Calculated properties

r²SCAN+D3(BJ)-ATM predicts that Cu2GaAlO4 (Pmma) has an E_f of -1.90 eV/atom.
HISS+SOC gives In₃Au₆BiSb₂ (P1) a calculated bandgap of 0.00 eV.
TPSS gives MgAg₂SnSe₄ (I4̄2m) (remark: doubtful: the gap is so narrow that the bands may be inverted) a hole conductivity effective mass (directional harmonic mean) of 0.147 mₑ.
DD-RSH-CAM predicts that ZnInGaSe₃Te (P1) has a calculated bandgap of 2.21 eV.